Simulation summary

| compound | system | functional | remark | result |
|---|---|---|---|---|
| Ti_Al at the CSL interface between Al3Sc(111) and bilayer graphene | solute at the most open Al position (substitutional), 0.87 nm² per solute, 3:16 matched surface cells, 30° in-plane twist, 1.8% and 1.8% strain on graphene | r2SCAN+rVV10 | not checked against measurements; an idealized interface, with no sites tried inside the graphene | segregation energy from a substitutional site in bulk Al3Sc (negative if bound) 0.11 eV |
| Ru substituting for Al at the Al3Sc(111)/Ti-terminated TiN(111) coincidence interface | solute at an Al site, 1.1 Å from the interface plane, 0.87 nm² of interface per solute atom, matching 1:4 surface unit cells, rotated 0°, TiN at -3.4% and -3.4% strain | r2SCAN | not checked against measurements; an idealized interface, with no sites tried inside the TiN | segregation energy from a substitutional site in bulk Al3Sc (negative if bound) 0.72 eV |
| Mg substituting for Al at the Σ5 (310)[001] symmetric tilt grain boundary in L12 Al3Sc | substituting on the most open Al site, one solute atom per 1.06 nm² | r2SCAN | not checked against measurements | segregation energy from a substitutional site in bulk Al3Sc (negative if bound) 0.03 eV |
| Al3Sc(111)/O-terminated α-quartz SiO2(0001) coincidence interface with Ru substituted on Al sites | one solute atom per 0.87 nm², with SiO2 strained 1.7% and 1.7% to fit a 3:4 surface-cell match at 30° rotation | PBEsol | not checked against measurements; an idealized interface, with no sites tried inside the SiO2; the partner has distorted; a lower structure may exist; the solute relaxes over 1 Å off that site | segregation energy from a substitutional site in bulk Al3Sc (negative if bound) (most stable site) -0.21 eV |
| W replacing Al at the coincidence interface between Al3Sc(111) and Ti(0001) | one impurity atom per 0.87 nm², near-coincidence match of 1:4 surface cells, in-plane rotation 0°, misfit accommodated by straining the titanium -1.6% and -1.6% | RPBE | not checked against measurements; an idealized interface, with no sites tried inside the Ti | segregation energy from a substitutional site in bulk Al3Sc (negative if bound) (most stable site) -0.02 eV |
| W replacing Sc at the coincidence interface between Al3Sc(111) and Ru(0001) | in place of the most compressed Sc, solute density 1 per 0.87 nm², commensurate at 3:13 surface cells, rotated through 16.1°, Ru lattice strained by 2.7% and 2.7% | r2SCAN | not checked against measurements; an idealized interface, with no sites tried inside the Ru | segregation energy from a substitutional site in bulk Al3Sc (negative if bound) -1.05 eV |
| substitutional Ti on Al sites at the Al3Sc(111)/TaN(0001) interface (WC-type TaN, Ta-terminated) | one solute atom per 0.87 nm², with TaN strained -1.6% and -1.6% to fit a 1:4 surface-cell match at 0° rotation | PBEsol | not checked against measurements; an idealized interface, with no sites tried inside the TaN | segregation energy from a substitutional site in bulk Al3Sc (negative if bound) (most stable site) -0.12 eV |